DFT results

Compound  Symmetry  Method  Largest spin moment within a sphere [μB]  Best other order less best altermagnet [meV per magnetic atom]
NiInTeO₆  P4₂nm  r²SCAN+U  1.21  -14